Calculated properties

We ran rev-vdW-DF2 on CH₂OH on Mo(110) in the presence of preadsorbed acac (2.3 ligands/nm²) (1.75 nm² cell, acac: acetylacetonate) (remark: the layer has a lower arrangement that the search missed) and found that its minimum adsorbate–surface C–Mo distance is 2.29 angstrom, its minimum adsorbate–surface O–Mo distance is 2.32 angstrom, its longest intra-adsorbate C-H bond length is 1.13 angstrom, its d(C–O) in the adsorbate is 1.48 angstrom and its d(O–H) in the adsorbate is 0.98 angstrom.